## MgPtSn (F-43m)
DFT-r2SCAN results
density of states within about 0.2 eV of the Fermi level: 0.412 states/eV per atom
mean Fermi velocity: 10.01 10⁵ m/s
shear modulus (Hill average): 35.87 GPa
Young's modulus (Hill average): 96.35 GPa
elastic constant C11: 147.7 GPa
elastic constant C12: 79.66 GPa